Calculated properties

| formula | space group | case | method | remark | result |
|---|---|---|---|---|---|
| surface reaction PH2* → PH* + H* over η2-CuAl(001) (Al/Cu termination, b < c < a setting) | - | - | optB88-vdW//rev-vdW-DF2 | not checked against measurements | ΔE of reaction with adsorbates at infinite separation -0.05 eV |
| otherwise clean InAs(110) | - | reaction H2(g) + CH3* → H* + CH4(g) (exchange with a surface group; the molecule's H atom bonds to the surface group's C atom, and the rest of the molecule stays on the surface) at a surface In atom, a neighbouring As bears H, 1.57 nm² cell | r²SCAN+rVV10 | - | difference in zero-point energy between the transition state and the adsorbed state 0.00 eV; change in the transition-state energy on including ZPE, versus separated reactants 0.06 eV; ZPE correction to the adsorption energy of the unreacted adsorbed state 0.05 eV; ΔZPE of reaction (separated reactants → separated products) 0.14 eV |
| Au | Fm-3m | Si migration by the vacancy mechanism, on Au's site, paired with a vacancy of Au | optB86b-vdW on r²SCAN geometries | not checked against measurements; too small to resolve in some methods | migration barrier in all three dimensions 0.00 eV |
| amorphous InZnO_x (In/Zn = 1/3) | - | O atom (bonded to 1 In and 3 Zn; 3.71 Å from the defect) at interstitial H (charge -1; as a hydroxyl; nearest metals Zn at 2.3 Å, Zn at 2.5 Å, Zn at 2.7 Å, In at 2.7 Å and In at 2.7 Å) | LAK on r²SCAN geometries | such values missed their lab check; a learned potential made the glass; it may ionize in a larger cell; metals trap two of the electrons, and in HSE06 such forms are almost never as stable as charge +1 | ¹⁷O quadrupolar coupling constant C_Q 1.30 MHz |
| hydrogen interstitial defect in a-In-W-O, In/W = 5/1 | - | charge: -1, H–In bonds: 1.88 Å, 2.16 Å, 2.35 Å, H to nearest O: 2.50 Å | DFT (r2SCAN) | a learned potential made the glass; this method's wavenumbers just missed their lab check | highest H vibrational frequency in the harmonic approximation 1255 cm^-1; net Bader charge of H -0.47 e |
| β-Ga2O3:B (C2/m, [B] = 6.3×10²⁰ cm⁻³, on 1.67% of Ga sites) | - | periodic neutral impurity centers of C_1h symmetry, 4 O in the first coordination shell, pristine r2SCAN lattice vectors, non-SOC calculation | LAK on r²SCAN geometries | not checked against measurements; another form is close in energy, and other methods may prefer it; other states lie between the host-like edges | calculated gap between occupied and unoccupied bands of the doped supercell at the sampled k-points 3.089 eV |
| Si(100)-(2×1), with one Cl on each dimer atom | - | C atom (bonded to 3 H and Al; one of 2 alike) of intact adsorbed AlHMe2, coverage 0.85 per nm² | HSE06 ΔSCF on r²SCAN+rVV10 geometries | not checked against measurements; at best metastable, as a reacted form is lower | core-level C 1s binding-energy shift (relative to C bonded to 3 H and Al in gaseous AlHMe2) -1.53 eV |
| reaction Rh(acac)(cod)* → Rh(cod)* + acac* on Rh(111) precovered with 11.4 Al per nm² | - | 1.57 nm² cell, acac: acetylacetonate, cod: 1,5-cyclooctadiene | r²SCAN+rVV10//rev-vdW-DF2 | the same calculation in rev-vdW-DF2 missed its lab check on clean surfaces' barriers; the layer has a lower arrangement that the search missed; the search may have missed a lower arrangement of the layer; the slab's lower magnetic state isn't used; it binds differently on the clean surface; the clean surface's value is doubtful | ΔE_a,app (covered − clean), with gas-phase reference states -1.51 eV |
| reaction Al(CH3)2Cl* → Al(CH3)Cl* + CH3* on Al/Rh-terminated RhAl(110) precovered with 5.9 Cl per nm² | - | slab cell with a surface area of 1.01 nm² | harmonic transition-state theory on RPBE//rev-vdW-DF2 | the barrier may be too high, as the path starts above the reactants' lowest state; the layer rearranges into a higher form than its reference, and a lower one may exist; may be too fast, as any rise to the separated fragments isn't counted | log₁₀ of the reaction probability per gas-surface collision at 300 °C, without blocking by the layer -15.3 |
| splitting of surface-bound SiH2Cl2 into adsorbed SiHCl2 and one hydrogen adatom on the silicon-terminated (110) face of Mo3Si precovered with 14.8 fluorine atoms per square nanometer | - | slab cell with a surface area of 1.35 nm² | harmonic transition-state theory on optB88-vdW//rev-vdW-DF2 | the same calculation in rev-vdW-DF2 missed its lab check on clean surfaces' barriers; the surface itself rearranges; the layer rearranges into a higher form than its reference, and a lower one may exist; the layer rearranges into a lower form than its reference; the layer has a lower arrangement that the search missed; counts from the reactant's rearranged layer; may include a further rebuilding of the surface | log10 of the reverse rate constant in s⁻¹ at 300 °C, per site at unit coverages -1.2 |
| gaseous Mo(NtBu)(OH)2 | - | name: (tert-butylimido)dihydroxomolybdenum | binary-encounter-Bethe (BEB) theory on G0W0 levels//ωB97X-D3(BJ) | not checked against measurements; a ground state's spin is unsure | total electron-impact ionization cross section at 8 eV 0.332 Å²; total electron-impact ionization cross section at 10 eV 0.886 Å²; total electron-impact ionization cross section at 12 eV 1.77 Å²; total electron-impact ionization cross section at 15 eV 4.26 Å²; total electron-impact ionization cross section at 20 eV 9.36 Å²; total electron-impact ionization cross section at 30 eV 16.5 Å² |
| hydroxylated α-Al2O3(0001) slab bearing 15.3 bridging OH per square nanometer of surface | - | band of the O-H stretch of OH bonded to two Al (3 modes per cell) at the reacting site after the step O-H* + (O)2MoF4* → (O)3MoF3* + HF (earlier: MoF6 binds at O-H and loses F as HF, then the grafted group loses F as HF to another O-H), 1.4 nm² per periodic cell | r²SCAN+rVV10 | such values missed their lab check in r2SCAN+rVV10; the product may have lower forms | intensity-weighted harmonic frequency ΣI_iω_i/ΣI_i 3806 cm^-1; Morse-corrected vibrational frequency 3619 cm^-1; ν̃_harm with H replaced by ²H 2770 cm^-1 |